vdW-DF2 predicts that stannite Cu2ZnSiS4 (space group I-42m) has an enthalpy of formation of -0.67 eV atom⁻¹. HISS gives SrMgAsI (space group R-3m) a theoretical band gap of 2.69 eV. PET-MAD-S 1.6 (machine-learned potential) predicts that sodium carbodiimide (Na₂CN₂) (space group C2/m, monoclinic) has a volume per atom of 12.8 A^3/atom. rVV10 predicts that WSTe (space group R3m, rhombohedral) (remark: without LO-TO splitting) has a top zone-centre optical mode of 379 cm-1.